Simulation summary

crystal; space group; case; functional; remark; result
CsLiMgS₂; #119; neutral vacancy on the Li sublattice, 25 atoms/cell; r2SCAN; -; "average outward breathing displacement of the defect's nearest neighbours 0.086 angstrom; largest host-atom relaxation distance 0.086 angstrom"
VW₅N₆; #187; neutral vacancy on the N sublattice (site 1 of 3), 48 atoms/cell; r2SCAN; -; density of states within about 0.4 eV of the Fermi energy 0.437 states/eV per atom
KCd₂F₅(100) slab; #71; 7.0 Å thick film; r2SCAN+D3(BJ)-ATM; -; electron affinity 3.3 eV
WMo₂VSe₈; #25; neutral interstitial W, 24 atoms/cell; LDA; -; "density of states within about 0.4 eV of the Fermi energy 0.420 states/eV per atom; spin polarisation of the electronic states near the Fermi level 3.65 %; total magnetization of the cell 3.528 μ_B; largest atomic spin magnetic moment 1.875 μ_B"
Sc₈B₁₅C; #187; -; MS-B86bl; -; density of states within about 0.4 eV of the Fermi energy 0.280 states/eV per atom
ZnAl; #123; Cu-for-Zn substitution, 1 of 16 replaced; r2SCAN; -; density of states within about 0.4 eV of the Fermi energy 0.294 states/eV per atom
MgYCu2; Fm-3m; (110) surface, 4.6 Å film; MGGAC; -; work function φ 3.2 eV
Ba2Mg3Zn; R-3m; Cd substituting for Mg, 1 in 12; PBEsol; -; substitution energy -0.4 eV
γ-CuTi-type TiAg(101) slab; -; 8.1 Å thick film; HISS; doubtful; density of states within about 0.2 eV of the Fermi energy 0.538 states/eV per atom
Ca₂In₂Bi₃; #12; -; PET-OMAD-S (machine-learned potential); doubtful: it relaxed to a cell whose proportions differ from the given one's by over 8%; "Hill-averaged shear modulus GH 6.38 GPa; Young's modulus E in the Hill approximation 17.87 GPa; isotropic Poisson ratio (VRH) 0.402; longitudinal wave speed cL in a polycrystal 2.372 km s⁻¹; polycrystalline shear wave velocity 0.962 km s⁻¹; Debye temperature from elastic constants 101.9 K"
Pd₂SnP; #62; S-for-P substitution, 1 of 8 replaced; r2SCAN; -; "unit-cell edge length a 13.73 angstrom; b-axis lattice constant 3.763 angstrom; c lattice constant 5.526 angstrom; ⟨d⟩ from the doped site to its 6 NNs 2.527 angstrom; change in average atomic volume 0.329 %"
TiSn₃S₇Se; #160; Bi-for-Sn substitution, 1 of 6 replaced; HSE06; -; theoretical energy gap between occupied and unoccupied states 0.000 eV